Computed values

Al2IrO6 in #136 was studied in r²SCAN, where its minimum aluminum–oxygen bond distance d_min equals 1.87 Å and its minimum iridium–oxygen bond distance d_min equals 1.89 Å.
CsTiCl3 in C2/m was studied in r2SCAN+U+rVV10, where its minimum titanium–chlorine bond distance d_min equals 2.54 Å and its minimum cesium–chlorine bond distance d_min equals 3.60 Å.
Within r²SCAN, CaPt2AlSi in #129 is found to have a minimum platinum–silicon bond distance d_min of 2.41 Å, a minimum platinum–aluminum bond distance d_min of 2.55 Å and a minimum calcium–platinum bond distance d_min of 3.16 Å.
klockmannite copper(II) selenide in #194 was studied in r²SCAN, where its minimum copper–selenium bond distance d_min equals 2.30 Å.